Hf2TiNi4Si4 (Immm) by PBEsol => electronic density of states near the Fermi level (within about 0.4 eV) 0.426 states/eV per atom
C40 CrSi2 (P6222), Cu substituting for Si, 1 in 18 by LDA (remark: doubtful: the moment doesn't fit the electron count, so bands are partly filled on this k-mesh) => total spin moment per cell 1.79 Bohr magnetons, maximum spin magnetic moment on a single atom 0.295 Bohr magnetons
Ti2Ni3Cu3 (R32), neutral B interstitial, 32-atom cell, from the pure elements by MACE-MPA-0 (machine-learned potential) => formation energy 0.6 eV
Cu2Sb-type MnAlGe (P4/nmm), Pd substituting for Mn, 1 in 8 by PBEsol+DMFT => maximum long-time d-shell magnetic moment in the paramagnetic phase 2.397 Bohr magnetons, largest instantaneous d-electron local moment 2.854 Bohr magnetons
Mg6AuGa (I4/mmm) by r2SCAN => atomic volume 20 Å^3/atom
TaS5 (P21/m), two-dimensional structure, 1L by LDA => calculated band gap Eg 0.0 eV
NaSr3TaO6 (R-3c), neutral Ta antisite on the Na site, 44-site supercell, all Δμ = 0 relative to the elemental phases by r2SCAN+D3(BJ)-ATM => formation energy 3.7 eV
Zr4V8W4CN7 (Fmm2) by PBEsol => electronic density of states near the Fermi level (within about 0.4 eV) 0.500 states/eV per atom, energy relative to the composition-weighted average of ZrV2WN2 and ZrV2WC2 in their Pmma forms 4.174 meV atom⁻¹